Simulation summary

Crystal  Case  Theory  Remark  Base-10 logarithm of the equilibrium fractional coverage of the intact adsorbate at 250 °C, without reactions
amorphous Si3N4 with 4.3 NH2 and 4.3 NH per nm²  chlorotrimethylsilane adsorbed, 1.16 nm² cell, gas at 10 Pa  transition-state theory on HSE06-D3(BJ)//r2SCAN+rVV10  not checked against measurements; one patch of a glass that a learned potential made; the slab has a lower form  -6.4
α-cristobalite SiO2(101) with 4.9 Si-H per nm²  (dimethylamino)trimethylsilane adsorbed, 1.63 nm² cell, gas at 10 Pa  transition-state theory on r2SCAN+rVV10  not checked against measurements  -9.6